Simulation summary

When CaCu4Al8 (I4/mmm) is calculated with LDA, the calculated band gap is 0.00 eV.

When SrAl$_{3}$Si (I4mm) is calculated with MGGAC, the N(E) within ~0.4 eV of E$_{F}$ is 0.299 states/eV per atom.

We ran rev-vdW-DF2 on the (0001) face of Sc$_{4}$Ir$_{3}$ (R-3m) (21.9 Å thick) (remark: doubtful: it includes the strain energy of another functional's geometry) and found that its surface energy γ is 1.25 J/m^2.

When the (11-20) face of Sc$_{2}$C (discandium carbide) (P-3m1) (11.5 Å thick) is calculated with HSEsol, the N(E) within ~0.2 eV of E$_{F}$ is 0.500 states/eV per atom.

When a neutral vacancy on the Si sublattice (site 2 of 3) in SnGe$_{8}$Si$_{3}$ (Pmm2) (calculated in a cell of 24 atoms) is calculated with r²SCAN, the calculated energy gap between occupied and unoccupied states is 0.000 eV.

We ran r²SCAN on Hf$_{3}$Pd$_{2}$CuZn$_{3}$ (P-62m) and found that its N(E) within ~0.4 eV of E$_{F}$ is 0.567 states/eV per atom.

We ran LDA on Ga replacing In (site 8 of 8) in In$_{8}$As$_{5}$Sb$_{3}$ (Pm) (1 of 16 replaced) (remark: doubtful: it includes the strain energy of another functional's geometry) and found that its energy of substitution is -0.03 eV.

When the (10-11) surface of BaBi2O6 (P-31m) (3.7 Å film) is calculated with HSE, the CBM depth below vacuum is 4.71 eV.

When SrCaNi$_{3}$ (P3m1) is calculated with PET-OMat-S (machine-learned potential), the shear modulus (VRH average) is 17.86 GPa, the Hill-averaged Young's modulus is 46.30 GPa, the single-crystal elastic constant C11 is 116.0 GPa, the single-crystal elastic constant C12 is 37.77 GPa, the single-crystal elastic constant C13 is 7.49 GPa and the single-crystal elastic constant C33 is 47.85 GPa.

When Eu2CN2Cl2 (C2/m) is calculated with HSE, the maximum site-projected spin moment is 6.865 μB.

When the (10-11) face of Ba$_{2}$Au$_{3}$ (R-3m) (12.2 Å thick) is calculated with r²SCAN, the surface energy γ is 0.67 J/m^2.

We ran vdW-DF3-opt2 on the (10-10) face of La$_{3}$RhPt$_{2}$In$_{3}$ (P-62m) (19.9 Å thick) (remark: doubtful: it includes the strain energy of another functional's geometry) and found that its surface energy γ is 1.25 J/m^2.